[PET-OMat-S (machine-learned potential)] Sn1 Zr2 in P6₃/mmc, #194 (remark: without LO-TO splitting): highest zone-center phonon frequency = 212 cm⁻¹